DFT results

At the DFT-LDA level, Hf6ZrTiP2 (P4/mmm) shows an electronic DOS in a window of about ±0.2 eV centered on the Fermi energy of 1.107 states/eV per atom and a largest local spin magnetic moment μ_spin of 0.000 Bohr magnetons.
At the MS1 level, Ge1 Rh7 (Pmm2) shows an electronic DOS in a window of about ±0.2 eV centered on the Fermi energy of 1.126 states/eV per atom.
According to DFT (PBEsol), L12 PtCo3 (-1.6% biaxial strain in the (110) plane) has an electronic DOS in a window of about ±0.2 eV centered on the Fermi energy of 1.202 states/eV per atom, a mean magnitude of the group velocity on the Fermi surface of 3.098 10⁵ m/s, a degree of spin polarisation around E_F of -61.42 %, a largest local spin magnetic moment μ_spin of 1.706 Bohr magnetons, an atomic orbital magnetic moment (most magnetic element) of 0.068 Bohr magnetons and a ΔE vs. the undeformed cell of 9.633 meV per atom.
According to MS2, ordered Hf0.5Ti0.5S0.5SeTe0.5 (Pm) (remark: doubtful: the cell's symmetry or starting geometry may have kept it from a lower structure) has an electronic DOS in a window of about ±0.2 eV centered on the Fermi energy of 0.173 states/eV per atom.
At the DFT (PBEsol) level, PdCdIn4 (P4/mmm) shows an electronic DOS in a window of about ±0.2 eV centered on the Fermi energy of 0.353 states/eV per atom.
At the r2SCAN meta-GGA level, As2 Cs3 In3 (R-3m) (on the lattice of Cs3Li3As2) shows an electronic DOS in a window of about ±0.2 eV centered on the Fermi energy of 0.985 states/eV per atom.
At the HSE06 hybrid DFT level, In1 Lu4 Pd5 (P4/mmm) (on the lattice of Sc4Pd5In) shows an electronic DOS in a window of about ±0.2 eV centered on the Fermi energy of 0.462 states/eV per atom.
According to DFT (PBEsol), Ni1 Ru3 (Pmm2) (+0.75% biaxial strain in the (001) plane) has an electronic DOS in a window of about ±0.2 eV centered on the Fermi energy of 1.006 states/eV per atom, a mean magnitude of the group velocity on the Fermi surface of 3.590 10⁵ m/s, a ΔE vs. the undeformed cell of 2.346 meV per atom and a mean in-plane stress σ_∥ (positive = tensile) of 4.378 GPa.